Calculated properties

Formula  Symmetry  Method  Remark  Result
CuSbS  Pnma  SevenNet-0 (machine-learned potential)  -  formation energy from the elements -0.17 eV atom⁻¹
Ga$_2$IrSr$_2$  C2/m  DFT (r2SCAN)  without LO-TO splitting  highest-frequency Γ mode without LO–TO splitting 200 cm^-1